Q: What does r2SCAN meta-GGA give for aluminum replacing gallium (Al(Ga)) (site 4 of 6) in ordered GaP0.5Sb0.5 in P1, No. 1 (substitution level 1/12)?
A: The a is 4.095 Å, the length of lattice vector b is 7.111 Å, the cell length c is 10.80 Å, the average distance from the impurity site to the 4 nearest atoms is 2.515 Å and the volume change per atom is 0.153 %.

Task: estimate the DFT (PBEsol) result for a (110) film of HfPt2Au (about 12 Å thick).
Answer: a 4.871 Å, length of lattice vector b 5.657 Å, mean nearest-neighbour distance 2.740 Å and distance between the outermost atomic planes 10.03 Å

Q: What does DFT (PBEsol) give for Rh substituting for Al in NiAl2O4 in I41/amd (1 in 8)?
A: The a is 5.736 Å, the cell length c is 8.106 Å, the average distance from the impurity site to the 6 nearest atoms is 2.038 Å and the volume change per atom is 1.481 %.

Q: What does r2SCAN+D3(BJ) give for beryllium replacing gallium (Be(Ga)) in 2H beta-gallium selenide (substitution level 1/16)?
A: The a is 3.753 Å, the cell length c is 15.72 Å, the average distance from the impurity site to the 4 nearest atoms is 2.269 Å and the volume change per atom is -2.080 %.

Task: estimate the r2SCAN+rVV10 result for MoSTe in P-6m2.
Answer: a 3.343 Å and cell length c 13.33 Å

Task: estimate the r2SCAN meta-GGA result for zinc replacing aluminum (Zn(Al)) in MgY2Al in P4/mmm, No. 123 (substitution level 1/8).
Answer: a 5.198 Å, cell length c 3.725 Å, average distance from the impurity site to the 8 nearest atoms 3.171 Å and volume change per atom -0.058 %

Q: What does r2SCAN meta-GGA give for arsenic replacing oxygen (As(O)) (5-fold site) in calcium metagermanate perovskite in Pnma, No. 62 (substitution level 1/24)?
A: The a is 5.407 Å, the length of lattice vector b is 7.575 Å, the cell length c is 5.366 Å, the average distance from the impurity site to the 2 nearest atoms is 2.261 Å and the volume change per atom is 6.107 %.

Task: estimate the r2SCAN meta-GGA result for cadmium replacing yttrium (Cd(Y)) (site 1 of 2) in hexagonal YGaO3 in P63cm, No. 185 (substitution level 1/6).
Answer: a 6.029 Å, cell length c 11.69 Å, average distance from the impurity site to the 7 nearest atoms 2.328 Å and volume change per atom -0.185 %

Q: What does r2SCAN meta-GGA give for phosphorus replacing nitrogen (P(N)) (next to 2 In, 2 Sc and 2 Y) in ordered YSc1.5In1.5N4 in P-4m2, No. 115 (substitution level 1/16)?
A: The a is 4.759 Å, the cell length c is 9.365 Å, the average distance from the impurity site to the 6 nearest atoms is 2.501 Å and the volume change per atom is 4.124 %.

Task: estimate the DFT (PBEsol) result for TaIrCo4 in F-43m, No. 216.
Answer: a 6.584 Å

Q: What does r2SCAN meta-GGA give for Rb3NiO2 in P42/mnm, No. 136?
A: The a is 6.292 Å, the cell length c is 7.271 Å, the density ρ is 4.004 g/cm3, the mean nearest-neighbour distance is 2.297 Å and the min. internuclear distance is 1.755 Å.

Q: What does r2SCAN meta-GGA give for silicon replacing antimony (Si(Sb)) in IrSbTe in P213, No. 198 (substitution level 1/8)?
A: The a is 6.412 Å, the average distance from the impurity site to the 4 nearest atoms is 2.561 Å and the volume change per atom is -1.624 %.